First-principles data

CrNb2CN2 (Immm) / PET-OMat-S (machine-learned potential) / formation energy -0.60 eV atom⁻¹
CsInMo2O8 (P-3m1) / PBEsol / formation energy -2.01 eV atom⁻¹